Calculated properties

Rb6GaP2 [Ibam] (wavelength: 555, thickness: 200) was studied in r2SCAN meta-GGA, where its CIELAB a* equals 5, its b* equals 6, its C* equals 7, its solar absorptivity of a planar surface equals 73 %, its light transmittance τ$_v$ of a layer of thickness 200 nm under daylight illumination equals 5 % and its hyperbolic bandwidth equals 0.22 eV.